According to DFT (r2SCAN), orthorhombic UIrSi in Pnma, no. 62 has a D(E_F) of 0.45 per eV per atom.
According to r2SCAN+rVV10 shifted to the HSE06 gap, monoclinic C7H8O2S in P2_1/c, no. 14 has an absorption threshold for vertical transitions at α = 1 μm⁻¹ of 5.21 eV, a calculated absorption threshold measured from the band-gap energy of 0.01 eV, an absorption threshold for vertical transitions at α = 10 μm⁻¹ of 5.23 eV, a direct absorption coefficient at 589 nm of 0.00 per μm and an ideal solar cell efficiency η (thickness L = 0.5 μm, direct absorption) of 0.0 %.
According to r2SCAN+rVV10, monoclinic Sr2GeAsP in P2_1/m, no. 11 has a D(E_F) of 0.28 per eV per atom.
At the DFT (r2SCAN) level, Ti3GaC in Cmmm shows a heat of formation of -0.68 eV per atom.
According to r2SCAN+U, monoclinic BaSr2Mn2Si4O14 in C2, no. 5 has a m_e* of 6.50 mₑ.
At the DFT (r2SCAN) level, MnRuP in Pnma shows an average atomic basin volume of manganese from Bader analysis of 10.8 Å3, an average atomic basin volume of ruthenium from Bader analysis of 15.3 Å3 and an average atomic basin volume of phosphorus from Bader analysis of 14.3 Å3.
According to DFT (r2SCAN), trigonal LaHfNi2Si2 in P-3m1, no. 164 has a free-carrier plasma energy without interband screening of 3.54 eV, a smallest eigenvalue of the unscreened plasma frequency tensor of 3.36 eV, a lowest plasmon energy of 15.39 eV, an absorptance averaged over the solar spectrum in the opaque limit of 52 %, a visible transmittance T_vis at a film thickness of 10 nm of 31 % and a spectral width of the hyperbolic regime of 0.00 eV.
At the DFT (r2SCAN) level, tetragonal Sr2Zn4In3Ga in P-4m2, no. 115 shows an interband ε_2 at 0.5 eV of 37, an interband ε_2 at 0.75 eV of 27, an interband ε_2 at 1 eV of 20, an interband ε_2 at 1.25 eV of 20, an interband ε_2 at 1.5 eV of 25 and an interband ε_2 at 2 eV of 16.
According to DFT (r2SCAN), monoclinic Ag5GaAl6 in C2/m, no. 12 has a spectral width of the hyperbolic regime of 0.00 eV and an interband ε_2 averaged over 800–2500 nm of 64.
At the DFT (r2SCAN) level, orthorhombic BaFeN3 in Pmc2_1, no. 26 shows an effective electron mass in the b direction of 0.93 mₑ, a m_e*[001] of 2.0 mₑ and an a-axis electron effective mass of 2.6 mₑ.
At the r2SCAN+rVV10 level, MnS6Br2 in C2/m shows a heat of formation of -0.36 eV per atom.
According to DFT (r2SCAN), L12 U3Si has a plasma energy of 4.57 eV, an rms Fermi velocity ⟨v_F²⟩^(1/2) of 3.01 ×10⁵ m/s, a ρλ of 8.20 ×10⁻¹⁶ Ω m² and a spin polarization of the current of -37 %.
At the DFT (r2SCAN) level, K2Be3SiAs4 in C222 shows a cell volume per atom of 20.4 Å3/atom.
At the DFT (r2SCAN) level, tetragonal La2AgSn in P4/mmm, no. 123 shows a heat of formation of -0.57 eV per atom.
At the DFT (r2SCAN) level, monoclinic Rb3Sr2NpO6 in C2/m, no. 12 shows a saturation magnetisation μ_0M_s of 0.10 T.
At the DFT (r2SCAN) level, Eu-151 Mossbauer data on monoclinic EuInGe2O7 in C2, no. 5 shows a europium isomer shift referenced to EuF3 of 1.9 mm/s.
At the DFT (r2SCAN) level, TiFeNi6 in P4/mmm shows a D(E_F) of 0.59 per eV per atom.
At the DFT (r2SCAN) level, orthorhombic SrMg6Sn6 in Immm, no. 71 shows a free-carrier plasma energy without interband screening of 3.94 eV, a smallest eigenvalue of the unscreened plasma frequency tensor of 3.13 eV, a lowest plasmon energy of 12.68 eV, a localized surface plasmon resonance quality factor −ε_1/ε_2 at 633 nm of 0.05, an absorptance averaged over the solar spectrum in the opaque limit of 34 % and a visible transmittance T_vis at a film thickness of 10 nm of 13 %.
According to DFT (r2SCAN), hexagonal Ta2Cr3Cu in P6_3/mmc, no. 194 has a real part of the dielectric function at 633 nm of 0.65 and an Im(ε) at 633 nm of 35.
At the DFT (r2SCAN) level, monoclinic Ca2As3 in P2/c, no. 13 shows a calculated VBM–CBM gap of 0.42 eV.
At the DFT (r2SCAN) level, orthorhombic ScIrAl in Pnma, no. 62 shows a D(E_F) of 0.64 per eV per atom.
At the hybrid DFT (HSE06) level, CaWN3 in C2/m shows a calculated VBM–CBM gap of 1.44 eV.
According to r2SCAN+rVV10, Cs2MnGaS4 in Fddd has a m_e* of 1.40 mₑ.
At the DFT (r2SCAN) level, tetragonal Ti2WFe5B2 in P4/mbm, no. 127 shows an optical absorption per unit volume of a small spherical particle in water between 400 and 700 nm of 7.3 μm²/μm³ and an optical absorption per unit volume of a small spherical particle in water between 700 and 1350 nm of 1.6 μm²/μm³.
According to DFT (r2SCAN), tetragonal Sr2Ir4GaSi3 in P-4m2, no. 115 has a free-carrier plasma energy without interband screening of 4.01 eV, a smallest eigenvalue of the unscreened plasma frequency tensor of 2.91 eV, a lowest plasmon energy of 17.07 eV, a localized surface plasmon resonance quality factor −ε_1/ε_2 at 633 nm of 0.15, an absorptance averaged over the solar spectrum in the opaque limit of 42 % and a visible transmittance T_vis at a film thickness of 10 nm of 29 %.
According to DFT (r2SCAN), hexagonal LaPt3Ga2 in P6/mmm, no. 191 has a shear modulus G of 74.0 GPa, an elastic modulus of 192 GPa, a Poisson's ratio of 0.30, a volumetric mass density of 13.1 g/cm3, a hydrostatic bulk modulus of 159 GPa and a universal elastic anisotropy index of 0.13.
At the DFT (r2SCAN) level, TaW4Cr in P4/mmm shows a DOS(E_F) (with SOC) of 0.43 per eV per atom and a cohesion energy calculated with SO coupling of 6.87 eV per atom.
According to DFT (r2SCAN), cubic SrPt4Ag in F-43m, no. 216 has a heat of formation of -0.54 eV per atom.
According to r2SCAN+rVV10, rhombohedral Y2InP in R-3m, no. 166 has a real part of the dielectric function at 633 nm of 6.3 and an Im(ε) at 633 nm of 12.
According to DFT (r2SCAN), orthorhombic VPd2 in Immm, no. 71 has an average atomic basin volume of vanadium from Bader analysis of 10.4 Å3 and an average atomic basin volume of palladium from Bader analysis of 16.5 Å3.
At the DFT (r2SCAN) level, Cs3EuSb2O6 in P-3m1 shows a Sb 5s orbital occupancy per atom of 1.3, a DOS-weighted average of E − E_VBM over occupied Sb 5s states of -6.53 eV, a Sb 5p orbital occupancy per atom of 1.8, a DOS-weighted average of E − E_VBM over occupied Sb 5p states of -2.99 eV, an O 2p orbital occupancy per atom of 5.0 and a DOS-weighted average of E − E_VBM over occupied O 2p states of -2.00 eV.
According to r2SCAN+U, monoclinic K2PuBr2Cl4 in C2/m, no. 12 has an E_above_hull of 20 meV per atom and a volumetric mass density of 3.51 g/cm3.